Formula	Space group	System	Theory	Remark	Work function [eV]
cubic MgNi2Al	Fm-3m	(110)-oriented surface, slab thickness = 10.3 Å	DFT (r2SCAN)	-	4.34
Ag5Sn	-	(010)-oriented film, t_film ≈ 9 Å, surface ∥ parent {110}_cubic, outermost Ag → Cu	DFT-PBEsol	doubtful	4.39